Cs3Ge2I4Cl3 (Imm2); r²SCAN+rVV10; EFG tensor eigenvalue Vzz for Ge -4.58 ×10²¹ V/m²; quadrupole asymmetry parameter for germanium 0.62; magnitude of e²qQ/h at the Ge site 21.7 MHz; highest Ge NQR frequency 3.50 MHz
Ba2SbO2SBr (P21/m); r²SCAN+rVV10; EFG tensor eigenvalue Vzz for Sb -33.8 ×10²¹ V/m²; quadrupole asymmetry parameter for antimony 0.12; magnitude of e²qQ/h at the Sb site 443 MHz; highest Sb NQR frequency 133 MHz; EFG tensor eigenvalue Vzz for O 8.21 ×10²¹ V/m²; quadrupole asymmetry parameter for oxygen 0.11